bare Ni(111) substrate, ordered monolayer of the carboxylic acid C5H10O2 (R-COOH → RCOO* + ½ H2, R = butyl), 4.81 molecules per nm², 1 per cell
functional: optB88-vdW on rev-vdW-DF2 geometries
remark: not checked against measurements; noisy by about 0.05 eV
work function of the uncoated surface: 5.38 eV

amorphous indium gallium zinc oxide with an atomic ratio of In:Ga:Zn = 1:2:1, Ga atom (bonded to 4 O; 3.53 Å from the defect) at interstitial H (charge +1; as a hydroxyl; nearest metals Ga at 2.4 Å, Zn at 2.6 Å, Ga at 2.7 Å, Ga at 3.3 Å and In at 3.4 Å)
functional: HSE06 on r2SCAN geometries
remark: such values missed their lab check; a learned potential made the glass
quadrupole coupling C_Q of ⁷¹Ga: 13.1 MHz

Cu substituting for Ir at the coincidence interface of IrAl(110) with Ta-terminated WC-type TaN(0001), one solute atom per 1.14 nm², matched at 9:16 surface cells, rotated by 5.9°, TaN strained by -0.4% and -4.2%
functional: DFT-PBEsol
remark: the same calculation in r2SCAN missed its lab check; an idealized interface, with no sites tried inside the TaN; the conductor would break within itself first
Rice-Wang change in the work of separation per solute atom (negative if embrittling) (solute on the TaN fracture surface): 0.33 eV

free-standing (011) slab of polar orthorhombic (Pca21) Hf<sub>0.5</sub>Zr<sub>0.5</sub>O<sub>2</sub> with 8 cation layers, polar axis c, Hf and Zr in alternate planes, at -3% biaxial strain, with 1 × (OH⁻ added on the positive face and H⁺ added on the negative face) per 35 Å² cell
functional: HSE06 on r2SCAN+rVV10 geometries
remark: not checked against measurements; it may have no barrier to the lower form; only metastable
surface energy (mean of both faces, relative to the equally strained crystal and free H2O at 0 K): 1.02 J/m2
energy relative to the bulk monoclinic (P21/c) phase without strain and free H2O at 0 K: 423.6 meV per cation

hydroxylated monoclinic HfO2(-111), with 2.3 terminal OH and 2.3 bridging OH per nm², surface Hf atom (bonded to 6 O, and to F of the adsorbate; 1.9 Å below the adsorbate-free surface's top heavy atom) beside intact adsorbed CH2F2, coverage 0.76 per nm²
functional: r2SCAN on r2SCAN+rVV10 geometries
Bader charge of Hf (ground state): 2.65 e
Bader charge of Hf (with the core hole, counting its charge): 2.80 e

splitting of surface-bound SiH<sub>2</sub>I<sub>2</sub> into surface-bound SiH<sub>2</sub>I and I on the Co/Si-terminated (100) face of CoSi already carrying 3.4 CH<sub>2</sub>CHCH<sub>2</sub> adsorbates per square nanometer, 1.17 nm² cell
functional: rev-vdW-DF2
remark: this method missed its lab check on clean surfaces' barriers; the layer rearranges into a higher form than its reference, and a lower one may exist; it may split as it lands; the barrier may be too high, as the path starts above the reactants' lowest state
activation barrier from the adsorbed reactant: 0.67 eV

W occupying an Al site at the coincidence-site-lattice Σ7 (321)[-111] symmetric tilt boundary in CsCl-type RuAl, one solute atom per 1.00 nm²
functional: DFT-PBEsol
remark: not checked against measurements
Rice-Wang change in the work of separation per solute atom (negative if embrittling) (solute at its most stable site on either fracture surface): -0.19 eV

the reaction CH3OH* → CH2OH* + H* on Ru(0001) precovered with 5.9 CH3 per nm², 1.02 nm² cell
functional: harmonic transition-state theory on r2SCAN+rVV10//rev-vdW-DF2
remark: the same calculation in rev-vdW-DF2 missed its lab check on clean surfaces' barriers
log10 of the forward rate constant in s⁻¹ (200 °C): 5.9
log10 of the forward rate constant in s⁻¹ (300 °C): 7.0
log10 of the forward rate constant in s⁻¹ (400 °C): 7.8
log10 of the backward rate constant in s⁻¹ (300 °C, per site at unit coverages): 4.5